Simulation summary

* CrB, (100) film, ~9 Å thick, outermost Cr replaced by Ta: DFT-r2SCAN WF 4.68 eV
* trigonal Mg$_{3}$Cd$_{2}$ZnSe$_{6}$ (P3m1), Cl replacing Se (next to 1 Mg and 3 Zn), 1 out of 24: DFT-PBEsol (remark: doubtful: the moment doesn't fit the electron count, so bands are partly filled on this k-mesh) total spin moment per cell 0.555 μB, maximum site-projected spin moment 0.037 μB
* tetragonal CrFeNi$_{6}$ (P4/mmm), neutral Cr on the Ni site (next to 4 Cr and 8 Ni), 32 atoms/cell: SCAN+rVV10 electronic DOS in a window of about ±0.4 eV centered on the Fermi energy 0.769 states/eV per atom, spin polarisation near the Fermi level 3.45 %, total spin moment per cell 39.27 μB, maximum site-projected spin moment 3.165 μB
* orthorhombic AgCuAu$_{2}$Sn$_{2}$ (Cmme): PET-OMat-S (machine-learned potential) E$_{f}$ -0.10 eV/atom
* gittinsite (CaZrSi$_{2}$O$_{7}$): N12-SX calculated largest energy gap near the Fermi level 6.852 eV, calculated energy separation between the highest filled and lowest empty states 6.852 eV
* trigonal Ni$_{2}$AgCuAl$_{6}$ (P3m1), neutral Ni monovacancy (site 1 of 2), 40 atoms/cell: DFT-PBEsol electronic DOS in a window of about ±0.4 eV centered on the Fermi energy 0.222 states/eV per atom
* Ag5Cu3 (R3m), (11-20) surface, 4.2 Å film: DFT-PBEsol electronic DOS in a window of about ±0.2 eV centered on the Fermi energy 0.315 states/eV per atom
* MgIr8 (I4/mmm): DFT-HSE06 (remark: doubtful: it includes the strain energy of another functional's geometry) E$_{f}$ -0.03 eV/atom
* BaMgAsF (P4/nmm), (100) surface, 6.5 Å film: r2SCAN+SOC E$_{vac}$ − E$_{VBM}$ 3.70 eV
* BaPtBi (P63/mmc), (11-20) surface, 4.7 Å film: DFT-r2SCAN electronic DOS in a window of about ±0.4 eV centered on the Fermi energy 0.728 states/eV per atom
* Rb2PdPtO4 (Pm), V_O^× (site 1 of 2), pure-element reservoirs, 32-atom supercell: DFT-HSE06 (remark: doubtful: it includes the strain energy of another functional's geometry) defect formation enthalpy ΔH$_{f}$ 2.19 eV
* PtGe2 (Pnnm), (110) surface, 8.5 Å film: DFT-r2SCAN surface energy γ 1.09 J/m2
* rhombohedral CsAcTe$_{2}$ (R$\bar{3}$m): PET-OMat-S (machine-learned potential) VRH shear modulus G 12.76 GPa, VRH Young's modulus 32.07 GPa, c$_{11}$ 40.67 GPa, c$_{12}$ 12.72 GPa, c$_{13}$ 13.75 GPa, c$_{33}$ 35.75 GPa
* tetragonal UBi$_{2}$ (P4/nmm), (100) facet, 4.4 Å thick film: DFT-PBEsol (remark: not the ground state) mean nearest-neighbour distance 3.063 Å, vertical distance between the film's topmost and bottommost nuclei 3.583 Å, shortest interatomic contact 3.017 Å
* tetragonal PtNiCu$_{2}$ (I4/mmm): HISS electronic DOS in a window of about ±0.4 eV centered on the Fermi energy 0.427 states/eV per atom
* orthorhombic BaSrZrS$_{2}$Te$_{2}$ (Cmcm): SCAN0 (remark: doubtful: it includes the strain energy of another functional's geometry) E$_{mix}$ (ref. Ba$_{2}$ZrS$_{2}$Te$_{2}$ and Sr$_{2}$ZrS$_{2}$Te$_{2}$, both I4/mmm) 4.127 meV/atom
* tetragonal CaY$_{2}$Ru (P4/mmm), (110) facet, 12.0 Å thick film: DFT (LDA) WF 3.28 eV
* orthorhombic TlPbBr$_{3}$ (Cmcm): DFT-PBEsol bulk elastic modulus 23 GPa
* ilmenite-type SnTiO$_{3}$ (R$\bar{3}$), sheet, 2 ML: optPBE-vdW calculated minimum direct energy gap 2.054 eV
* Ti2Ni-type Hf$_{2}$Rh: DFT-HSE06 electronic DOS in a window of about ±0.4 eV centered on the Fermi energy 0.647 states/eV per atom
* L12 FePt$_{3}$ (Pm$\bar{3}$m): DFT-PBEsol net magnetic moment μ 1.06 μB/atom [expt.: FePt3 (disordered fcc, Fm-3m): saturation moment per atom 1 μB (disordered by cold working, low temperature)]
* monoclinic HgZn$_{4}$S$_{2}$Te$_{3}$ (Cm), (010) facet, 6.2 Å thick film: DFT-r2SCAN calculated minimum direct energy gap 2.016 eV
* SnPtO$_{4}$, Ge replacing Sn in a sheet, 16.7% Ge doping: mBEEF EA 5.35 eV
* CsTaI6 (C2/c), neutral I vacancy (site 1 of 3), 32-atom cell: DD-RSH-CAM (remark: doubtful) calculated largest energy gap near the Fermi level 1.032 eV
* BaTa2O6 (P-31m), (11-20) surface, 10.7 Å film: DFT-r2SCAN mean nearest-neighbour distance 2.006 Å, vertical distance between the film's topmost and bottommost nuclei 10.15 Å, shortest interatomic contact 1.797 Å
* BaFe2Se4 (I4/m), (100) surface, 11.5 Å film: DFT (LDA) net magnetic moment μ 0.61 μB/atom
* monoclinic NbWSnS$_{6}$ (Cm), sheet, 2 ML: r2SCAN+D3(BJ)-ATM cleavage energy 0.31 J/m2
* rhombohedral AsP$_{3}$ (R3m), Se replacing As, 1 out of 16: DFT (LDA) electronic DOS in a window of about ±0.4 eV centered on the Fermi energy 0.239 states/eV per atom
* tetragonal Zr$_{8}$Cu (I4/mmm), (001) facet, 4.2 Å thick film: vdW-DF3-opt2 (remark: doubtful: it includes the strain energy of another functional's geometry) surface energy γ 1.52 J/m2
* orthorhombic Y$_{3}$O$_{4}$Cl (Cmcm), N replacing O (site 1 of 3), 1 out of 16: MACE-MPA-0 (machine-learned potential) substitutional energy 5.26 eV
* monoclinic Fe$_{4}$Pt$_{3}$Pd$_{2}$ (C2/m), (100) facet, 8.0 Å thick film: DFT-HSE06 (remark: doubtful: it includes the strain energy of another functional's geometry) surface energy γ 1.81 J/m2
* rhombohedral Sc$_{6}$AlN$_{7}$ (R$\bar{3}$m), C replacing N (site 1 of 4), 4.76% C doping: r2SCAN+D3(BJ) calculated largest energy gap near the Fermi level 0.273 eV, calculated energy separation between the highest filled and lowest empty states 0.000 eV